* an isolated pair of neutral B and S atoms, lowest electronic state found, head-on collision, by centre-of-mass energy: scalar-relativistic PBE0 (remark: not checked against measurements) distance of closest approach r0 at E = 1 eV 1.211 Å, distance of closest approach r0 at E = 3 eV 1.174 Å, distance of closest approach r0 at E = 10 eV 1.081 Å, distance of closest approach r0 at E = 30 eV 0.929 Å, distance of closest approach r0 at E = 100 eV 0.679 Å, distance of closest approach r0 at E = 300 eV 0.4602 Å
* scission of surface-bound Al(CH₂CHCH₂)Cl₂ into surface-bound AlCl₂ and CH₂CHCH₂ on the Al/Ni termination of NiAl(110): harmonic transition-state theory on optB88-vdW//rev-vdW-DF2 (remark: the same calculation in rev-vdW-DF2 missed its lab check on barriers) log10 of the forward rate coefficient in s⁻¹ at 200 °C 7.8, log10 of the forward rate coefficient in s⁻¹ at 300 °C 8.6, log10 of the forward rate coefficient in s⁻¹ at 400 °C 9.1, log10 kb (s⁻¹ per site, unit coverages) at 300 °C 10.5, log10 of the probability of reaction per surface impingement from the gas at 300 °C 0.0